[r2SCAN+rVV10] adsorbed HfI4 on β-Si3N4(0001) with surface densities of 6.0 nm⁻² NH2 and 6.0 nm⁻² NH, molecularly adsorbed at 0.67 per nm²: shortest bond from adsorbate Hf to surface N = 2.20 Å, shortest hydrogen bond (N-H···I, from the surface's H to the acceptor) = 2.81 Å, largest change in Hf-I bond length on adsorption = 0.148 Å
[scalar-relativistic ωB97M-V] As–Nb pair (neutral atoms, isolated), lowest electronic state found, relative to the separated-atom limit (remark: not checked against measurements): interaction energy (2.2 Å apart) = -2.792 eV
[r2SCAN+rVV10] clean Mo(110), inhibitor layer of acetone (bound by acetone → C3H5O* + ½ H2), lateral cell area: 1.54 nm² (remark: this method missed its lab check on layers' densities and losses): saturation coverage (until sites run out or further molecules gain over 1.8 eV less than the first) = 4.6 molecules per nm²
[r2SCAN-D4//ωB97X-D3(BJ)] gas-phase dissociative ionization e⁻ + Sb(vinyl)2 → Sb(vinyl) + C2H3⁺ + 2 e⁻ (remark: not checked against measurements): thermochemical threshold energy at 0 K = 11.32 eV
[HSE06 (partly with r2SCAN force constants) + T-matrix and Boltzmann transport] zinc-blende indium monoarsenide in F-43m, Sb_{In}, charge state +2, free-carrier scattering neglected, defect concentration 1 × 10²⁰ cm⁻³ (remark: the same calculation in r2SCAN missed its lab check on dopants that give free carriers): mean phonon-defect scattering rate from the mass change alone (0.5 THz) = 0.00021 ns⁻¹, mean phonon-defect scattering rate from the mass change alone (1 THz) = 0.0060 ns⁻¹, mean phonon-defect scattering rate from the mass change alone (1.5 THz) = 0.12 ns⁻¹, mean phonon-defect scattering rate from the mass change alone (2 THz) = 0.20 ns⁻¹
[LAK on r2SCAN geometries] amorphous In-Ga-Zn oxide (In:Ga:Zn = 1:1:4), O atom (bonded to 1 Ga and 3 Zn at 1.85 to 2.02 Å), defect-free, quenched sample 1 (remark: such values missed their lab check; a learned potential made the glass): quadrupole coupling C_Q of ¹⁷O = 2.78 MHz
[r2SCAN+rVV10] Al substituting for Sn in free-standing monolayer 1T-SnS2 (remark: a lower bound, as the guest's own compounds aren't counted; not checked against measurements): formation energy when neutral (Sn-rich, with Al from fcc Al) = -0.17 eV, formation energy when neutral (S-rich, with Al from fcc Al) = -1.55 eV
[transition-state theory on HSE06-D3(BJ)//r2SCAN+rVV10] amorphous WO3 with an OH density of 4.1 nm⁻², as a model of native W oxide, reaction O-H* + Ru(acac)3 → O-Ru(acac)2* + Hacac (Ru(acac)3 = tris(acetylacetonato)ruthenium), 1.46 nm² surface unit cell, gas-phase pressure of 10 Pa (remark: r2SCAN+rVV10 missed its lab check on sticking probabilities; a higher saddle may lie on the way; an unconfirmed saddle; one patch of a glass that a learned potential made): log10 of the net rate per site in s⁻¹, ignoring competing reactions (150 °C) = 4.1, log10 of the net rate per site in s⁻¹, ignoring competing reactions (250 °C) = 3.9, log10 of the net rate per site in s⁻¹, ignoring competing reactions (350 °C) = 2.9, log10 of the net rate per site in s⁻¹, ignoring competing reactions (450 °C) = 2.1
[DFT-HSE06] In4AsP3 in P-43m, Cl on P's site, an ordered alloy, with the pure elements as reservoirs (remark: not checked against measurements): formation energy with Fermi level in mid gap = -0.33 eV, most stable charge with Fermi level in mid gap = 2 e, formation energy with Fermi level at valence band top (charge +2) = -1.48 eV, formation energy with Fermi level at valence band top (charge 0) = 0.66 eV
[CCSD(T)//ωB97X-D3(BJ)] the gas-phase dissociative electron attachment e⁻ + SiH2(iPr) → SiH(iPr)⁻ + H (remark: not checked against measurements): thermochemical threshold energy at 0 K = 2.00 eV
[ωB97M(2)//PBE0-D3(BJ)] gas-phase reaction TeCl(OEt) → TeCl + OEt (remark: not checked against measurements; spin-orbit coupling is treated only roughly): bond dissociation enthalpy at 298 K = 227.8 kJ/mol
[LAK ΔSCF on r2SCAN geometries] amorphous In-Ga-Zn-O (In:Ga:Zn = 10:1:1), O atom (neighbours In at 2.05 Å (which has 4 O), In at 2.05 Å (5 O), In at 2.07 Å (5 O)), quenched structure 3, no defects (remark: not checked against measurements; a learned potential made the glass): core-level O 1s binding-energy shift (relative to its element's mean in the defect-free film) = 0.07 eV
[PBEsol ΔSCF on r2SCAN+rVV10 geometries] Ru(0001), with a quarter layer of O in hcp hollows (2×2), surface Ru atom (bonded to O and 9 Ru, and to N of the adsorbate; 0.9 Å below the adsorbate-free surface's top heavy atom) beside intact adsorbed ZrCp(NMe2)3, coverage 0.99 per nm² (remark: its lab check passed, but had no case like this): core-level Ru 3d5/2 binding energy (from the Fermi level, calibrated to one measured line) = 280.14 eV, core-level Ru 3d5/2 binding-energy shift (relative to the substrate's own line) = 0.15 eV
[PBE0-D3(BJ)//ωB97X-D3(BJ)] cleavage of the In(OH2)–H bond in gas-phase InH(OH2) (remark: not checked against measurements): bond dissociation energy at 0 K = 2.51 eV
[HSE06 on r2SCAN+rVV10 geometries] antipolar orthorhombic (Pbca) Hf0.5Zr0.5O2 with Gd on 6.25% of the cation sites and Ta on 6.25% of the cation sites, stress-free, one quasi-random Hf14Zr14Gd2Ta2O64 cell (remark: not checked against measurements; 4f levels left out): calculated band gap (counting any defect levels) = 5.3 eV
[DFT-PBEsol] interstitially dissolved H at the [001] symmetric tilt Σ5 (310) boundary in CsCl-type RuAl, 0.84 nm² per solute atom (remark: not checked against measurements): Rice-Wang change in the work of separation per solute atom (negative if embrittling) (solute left where the cleavage finds it) = -0.59 eV
[PBEsol ΔSCF on r2SCAN+rVV10 geometries] NiAl(110) (clean surface), O atom (bonded to 2 Al and Ni of the surface) of adsorbed atomic O, coverage 1.08 × 10¹⁴ cm⁻² (remark: not checked against measurements): core-level O 1s binding-energy shift (relative to O bonded to 2 H in gaseous H2O, after adding the adsorbate-free surface's work function) = -5.16 eV
[r2SCAN on HSE06 geometries] 4H-carborundum, As_{Si}-N_{i} complex, 4H polytype, charge +1, spin 1/2, on the quasi-cubic site of Si, about C1 symmetry, nucleus: N with 1 C at 1.35 Å and 2 Si at 1.70 to 1.72 Å, part of the defect, 1.35 Å from the atom with the most spin: quadrupole coupling eQVzz/h of ¹⁴N = -3.39 MHz, net spin on the atom (in its Voronoi cell) = 0.076 electrons
[ωB97M-V/C-PCM//B3LYP-D4] breaking of the Ta-O bond in a cluster model of Ta2O5, TaO(OH)2-OTaO(OH)2, on reaction with HF2⁻ in the aqueous phase, 3 additional explicit H₂O, etchant at 1 mol L⁻¹, path starting with binding of the new group at the metal center (remark: this method missed its lab check; includes the metal's uptake of water; the metal may hold too few waters; forms with a further bridge, which can be much lower, were left out): Gibbs energy of the reactant complex relative to the separated reactants (25 °C) = -78.8 kJ/mol, Gibbs energy of the first transition state relative to the separated reactants (Ta-F forms and H transfer, 25 °C) = -48.8 kJ/mol, Gibbs energy of the first intermediate relative to the separated reactants (with the bond whole and a new group other than water on the metal, 25 °C) = -140.8 kJ/mol, Gibbs energy of the second transition state relative to the separated reactants (Ta-F forms and H transfer, 25 °C) = -130.2 kJ/mol, Gibbs energy of the second intermediate relative to the separated reactants (with the bond whole and a new group other than water on the metal, 25 °C) = -216.1 kJ/mol, Gibbs energy of the third transition state relative to the separated reactants (2 H transfers, 25 °C) = -147.2 kJ/mol
[PBEsol ΔSCF on r2SCAN+rVV10 geometries] TiN(100) (clean surface), C atom (bonded to H, C and N; 4.3 Å above the adsorbate-free surface's top heavy atom) of intact adsorbed imidazole, coverage 0.86 × 10¹⁴ cm⁻² (remark: not checked against measurements; the hole is probably overscreened in this small cell; a charge-transfer final state, so the main line may lie higher): core-level C 1s binding-energy shift (relative to C bonded to H, C and N in gaseous imidazole, 1.37 and 1.37 Å from its heavy neighbours, after adding the adsorbate-free surface's work function) = -1.95 eV
[rev-vdW-DF2] Mo((CH3)3CNH)(NH2) adsorbed on Mo/N-terminated β-Mo2N(001) (remark: the program warned about an electronic state): shortest bond from adsorbate Mo to surface Mo = 2.28 Å, shortest bond from adsorbate N to surface Mo = 2.18 Å, longest C-C bond length within the adsorbate = 1.54 Å, longest Mo-N bond length within the adsorbate = 2.11 Å, C-N bond length within the adsorbate = 1.49 Å
[transition-state theory with Eckart tunneling on r2SCAN-D4//ωB97X-D3(BJ)] the gas-phase reaction MoOCl4 + Si(OH)(OSiH3)3 → MoO(OSi(OSiH3)3)Cl3 + HCl, second reactant: a molecular model of a lone silanol; surface modeled: silica (remark: not checked against measurements): log10 of the rate constant in cm³ molecule⁻¹ s⁻¹ (100 °C, high-pressure limit) = -17.3, log10 of the rate constant in cm³ molecule⁻¹ s⁻¹ (200 °C, high-pressure limit) = -17.2, log10 of the rate constant in cm³ molecule⁻¹ s⁻¹ (300 °C, high-pressure limit) = -17.1, log10 of the rate constant in cm³ molecule⁻¹ s⁻¹ (400 °C, high-pressure limit) = -17.0
[optB88-vdW//rev-vdW-DF2] the reaction WH(Cp)* → W(Cp)* + H* on W(110) (remark: this method puts whole depositions too far uphill): reaction energy (each species adsorbed separately) = 0.21 eV
[DFT (LDA)] halite-type AlN with indium replacing 25% of the host cations, fully relaxed, single Al36In12N48 SQS (remark: the same calculation in r2SCAN+rVV10 missed its lab check): energy relative to the wurtzite phase = 394.8 meV per formula unit